Simulation summary

compound & symmetry & case & method & result \\
\hline
Cr2Nb2VTi2 & C2/m, No. 12 & - & HSE & calculated band gap 0.00 eV \\
AuZrGe2 & C2/m, No. 12 & Au_Ge^{0} (next to 4 Au and 4 Zr), 32-atom supercell, referenced to the pure elements & r²SCAN & ΔE_f 0.26 eV \\